Computed values

| Crystal | Case | Theory | Remark | Result |
|---|---|---|---|---|
| aqueous-phase Si–O bond scission by HF + H3O⁺ in the SiO2 model cluster Si(OSiH3)2(OH)-OSiH3 | 3 additional explicit water molecules, 1 M preassociated etchant, associative pathway | r2SCAN-D4/SMD//B3LYP-D4 | this method missed its lab check; in ωB97M-V/SMD it lies below a neighboring minimum, so is no barrier from that side | Gibbs energy of the third transition state relative to the separated reactants (Si-O breaks, 25 °C) 43.3 kJ/mol |
| HF2⁻-mediated Si–O bond scission in the SiO2 model cluster SiF3-OSi(OH)3 in water | 3 additional explicit water molecules, 1 M etchant, associative mechanism | ωB97M-V/C-PCM//B3LYP-D4 | this method missed its lab check; in ωB97M-V/SMD it lies below a neighboring minimum, so is no barrier from that side | Gibbs energy of the third transition state relative to the separated reactants (H transfer, 25 °C) -38.7 kJ/mol |
| the aqueous cleavage of the Ge-O bond of GeH3-OH by HF | 3 further explicit waters, etchant at 1 mol/L, associative path | PBE0-D3(BJ)/SMD//B3LYP-D4 | this method missed its lab check; no saddle was found, so a constrained structure stands in for it | Gibbs energy of the third transition state relative to the separated reactants (Ge-O breaks, 25 °C) 16.9 kJ/mol |
| cleavage of the Si–N bond of the silicon nitride cluster model Si(OH)F2-NHSiH3 by HF in aqueous solution | 3 additional explicit water molecules, 1 M etchant, associative mechanism | PBE0-D3(BJ)/SMD//B3LYP-D4 | this method missed its lab check; no saddle was found, so a constrained structure stands in for it | Gibbs energy of the third transition state relative to the separated reactants (Si-N breaks, 25 °C) -2.9 kJ/mol |
| Si-C bond breaking in the Si(OH)3-CH2SiH3 model cluster for SiC or SiCO (etchant: HF, solvent: water) | with 3 extra water molecules treated explicitly, 1 mol L⁻¹ etchant, via a dissociative pathway | r2SCAN-D4/SMD//B3LYP-D4 | this method missed its lab check; no saddle was found, so a constrained structure stands in for it | Gibbs energy of the third transition state relative to the separated reactants (Si-F forms and 3 H transfers, 25 °C) 127.6 kJ/mol |
| Si–N bond cleavage in SiF3-NHSiH3 (a silicon nitride cluster model) by OH⁻ with N(CH3)4⁺ in aqueous solution | 3 additional explicit water molecules, 1 M preassociated etchant, associative pathway | r2SCAN-D4/SMD//B3LYP-D4 | this method missed its lab check; in ωB97M-V/SMD it lies below a neighboring minimum, so is no barrier from that side | Gibbs energy of the third transition state relative to the separated reactants (H transfer, 25 °C) -38.6 kJ/mol; Gibbs energy of the fourth transition state relative to the separated reactants (Si-N breaks, 25 °C) -41.3 kJ/mol |
| the aqueous cleavage of the Si-Sn bond of SiH3-SnH3 (a cluster model of SiGeSn) by HF2⁻ | 3 further explicit waters, etchant at 1 mol/L, associative path | DLPNO-CCSD(T)/CBS//B3LYP-D4 plus ωB97M-V/SMD solvation | this method missed its lab check; in ωB97M-V/SMD it lies below a neighboring minimum, so is no barrier from that side | Gibbs energy of the third transition state relative to the separated reactants (Si-F forms and H transfer, 25 °C) 46.9 kJ/mol |
| NH2O⁻-mediated Si–N bond breaking in the Si(NH2)2(OH)-NHSiH3 cluster model of silicon nitride in water | 3 additional explicit water molecules, 1 M etchant, associative mechanism | r2SCAN-D4/SMD//B3LYP-D4 | this method missed its lab check; in ωB97M-V/SMD it lies below a neighboring minimum, so is no barrier from that side | Gibbs energy of the third transition state relative to the separated reactants (Si-N breaks, 25 °C) 44.0 kJ/mol |
| Si-O bond breaking by H2SO4(aq) in SiO2 modeled as a SiF3-OSi(OH)3 cluster | 3 additional explicit water molecules, 1 M preassociated etchant, associative pathway | PBE0-D3(BJ)/SMD//B3LYP-D4 | this method missed its lab check; in ωB97M-V/SMD it lies below a neighboring minimum, so is no barrier from that side | Gibbs energy of the third transition state relative to the separated reactants (H transfer, 25 °C) 50.1 kJ/mol |
| the aqueous cleavage of the Hf-O bond of Hf(OH)3-OHf(OH)3 (a cluster model of HfO2) by oxalic acid | 3 further explicit waters, etchant at 1 mol/L, a path on which the metal first binds the new group | ωB97M-V/SMD//B3LYP-D4 | this method missed its lab check; no saddle was found, so a constrained structure stands in for it; includes the metal's uptake of water; the metal may hold too few waters; forms with a further bridge, which can be much lower, were left out | Gibbs energy of the third transition state relative to the separated reactants (Hf-O breaks, 25 °C) -90.2 kJ/mol |
| aqueous cleavage of the Si-O bond of Si(OH)3-OH by HF with HCl | 3 additional explicit water molecules, 1 M preassociated etchant, associative pathway | DLPNO-CCSD(T)/CBS//B3LYP-D4 plus ωB97M-V/SMD solvation | this method missed its lab check | Gibbs energy of the third transition state relative to the separated reactants (Si-O breaks, 25 °C) 10.4 kJ/mol; Gibbs energy of the product complex relative to the separated reactants (25 °C) -19.8 kJ/mol |
| aqueous-phase reaction of HF, aided by H3O⁺, with the silicon nitride model compound SiF3-NHSiH3 to break the Si–N bond | 3 additional explicit water molecules, 1 M preassociated etchant, associative pathway | r2SCAN-D4/SMD//B3LYP-D4 | this method missed its lab check; no saddle was found, so a constrained structure stands in for it | Gibbs energy of the third transition state relative to the separated reactants (Si-N breaks, 25 °C) 8.8 kJ/mol |
| F⁻ attack on a SiH3-GeH3 cluster representing SiGe with Si–Ge bond rupture in aqueous medium | 3 additional explicit water molecules, 1 M etchant, associative mechanism | DLPNO-CCSD(T)/CBS//B3LYP-D4 plus ωB97M-V/SMD solvation | this method missed its lab check; no saddle was found, so a constrained structure stands in for it | Gibbs energy of the third transition state relative to the separated reactants (Si-O forms, 25 °C) 63.8 kJ/mol |
| hydrolysis of the Ge–O bond in the GeO2 cluster model GeCl3-OGeH3 by H2O in aqueous solution | neat H₂O, associative path, 3 added explicit H₂O | LC-ωPBE-D3(BJ)/SMD//B3LYP-D4 | this method missed its lab check; in ωB97M-V/SMD it lies below a neighboring minimum, so is no barrier from that side | Gibbs energy of the third transition state relative to the separated reactants (H transfer, 25 °C) 26.7 kJ/mol |
| Si-Sn bond breaking by HF(aq) in SiGeSn modeled as a SiF3-SnH3 cluster | 3 additional explicit water molecules, 1 M etchant, associative mechanism | LC-ωPBE-D3(BJ)/SMD//B3LYP-D4 | this method missed its lab check; no saddle was found, so a constrained structure stands in for it | Gibbs energy of the third transition state relative to the separated reactants (Si-O forms and H transfer, 25 °C) 72.2 kJ/mol |
| aqueous cleavage of the Si-O bond of SiF2-O in the ring SiF2O(SiH2O)3 (a cluster model of SiO2) by HF | 3 additional explicit water molecules, 1 M etchant, associative mechanism | ωB97M-V/C-PCM//B3LYP-D4 | this method missed its lab check; in ωB97M-V/SMD it lies below a neighboring minimum, so is no barrier from that side | Gibbs energy of the third transition state relative to the separated reactants (H transfer, 25 °C) 38.7 kJ/mol |
| the aqueous cleavage of the Si-N bond of Si(NHSiH3)2(OH)-NHSiH3 (a cluster model of silicon nitride) by water (helped by H2PO4⁻) | 3 further explicit waters, etchant at 1 mol/L, associative path | LC-ωPBE-D3(BJ)/SMD//B3LYP-D4 | this method missed its lab check; in ωB97M-V/SMD it lies below a neighboring minimum, so is no barrier from that side | Gibbs energy of the third transition state relative to the separated reactants (Si-N breaks, 25 °C) 35.7 kJ/mol |
| aqueous Ge-O scission with HF as the etching species (GeF3-OSiH3 cluster for SiGe oxide) | 3 additional explicit water molecules, 1 M etchant, associative mechanism | ωB97M-V/C-PCM//B3LYP-D4 | this method missed its lab check; in ωB97M-V/SMD it lies below a neighboring minimum, so is no barrier from that side | Gibbs energy of the third transition state relative to the separated reactants (H transfer, 25 °C) -43.0 kJ/mol; Gibbs energy of the fourth transition state relative to the separated reactants (H transfer, 25 °C) -30.4 kJ/mol |
| aqueous W–O cleavage reaction between NH2OH (reacting at its O site) and WO2(OH)-OWO2OH (a molecular model of WO3) | 3 added explicit waters, c(etchant) = 1 mol/L, via initial addition of the new group to the metal | LC-ωPBE-D3(BJ)/SMD//B3LYP-D4 | this method missed its lab check; no saddle was found, so a constrained structure stands in for it; in ωB97M-V/SMD it lies below a neighboring minimum, so is no barrier from that side; includes the metal's uptake of water; the metal may hold too few waters; forms with a further bridge, which can be much lower, were left out | Gibbs energy of the third transition state relative to the separated reactants (W-O breaks, 25 °C) 0.5 kJ/mol |
| attack of HF2⁻ in water that breaks the Si-Si bond (SiH2-SiH2) of cyclic SiH2(SiH2)4 (an a-Si cluster model) | 3 additional explicit water molecules, 1 M etchant, associative mechanism | r2SCAN-D4/SMD//B3LYP-D4 | this method missed its lab check; no saddle was found, so a constrained structure stands in for it | Gibbs energy of the third transition state relative to the separated reactants (Si-F forms and 2 H transfers, 25 °C) 81.5 kJ/mol |
| aqueous cleavage of the Si-O bond of Si(OH)2F-OSiH3 (a cluster model of SiO2) by water (helped by acetic acid) | 3 additional explicit water molecules, 1 M etchant, associative mechanism | PBE0-D3(BJ)/SMD//B3LYP-D4 | this method missed its lab check; in ωB97M-V/SMD it lies below a neighboring minimum, so is no barrier from that side | Gibbs energy of the third transition state relative to the separated reactants (H transfer, 25 °C) 48.2 kJ/mol |
| the aqueous cleavage of the Si-N bond of Si(OH)3-NH2 (a cluster model of silicon nitride) by OH⁻ | 1 further explicit water, etchant at 1 mol/L, associative path | LC-ωPBE-D3(BJ)/SMD//B3LYP-D4 | this method missed its lab check; in ωB97M-V/SMD it lies below a neighboring minimum, so is no barrier from that side; with so few waters the separated reactants lie too high, so the etchant seems too reactive | Gibbs energy of the third transition state relative to the separated reactants (H transfer, 25 °C) -7.8 kJ/mol; Gibbs energy of the fourth transition state relative to the separated reactants (Si-N breaks, 25 °C) -2.8 kJ/mol |
| aqueous cleavage of the Ti-N bond of Ti(NH2)3-NHTi(NH2)3 (a cluster model of a nitrogen-rich nitride of Ti) by HF with H3O⁺ | 3 more waters included explicitly, 1 mol dm⁻³ etchant with its components already associated, metal first takes up the new ligand | ωB97M-V/C-PCM//B3LYP-D4 | this method missed its lab check; the vibrations don't confirm a saddle; includes the metal's uptake of water; the metal may hold too few waters; forms with a further bridge, which can be much lower, were left out | Gibbs energy of the third transition state relative to the separated reactants (Ti-N breaks, 25 °C) -453.0 kJ/mol |
| wet-chemical oxidation of the germanium–silicon bond in Ge(OH)3–SiH3 (SiGe cluster model) by aqueous peracetic acid | 3 additional explicit water molecules, 1 M etchant, stepwise oxidation | LC-ωPBE-D3(BJ)/SMD//B3LYP-D4 | this method missed its lab check; in ωB97M-V/SMD it lies below a neighboring minimum, so is no barrier from that side | Gibbs energy of the third transition state relative to the separated reactants (Ge-Si breaks, 25 °C) 85.4 kJ/mol |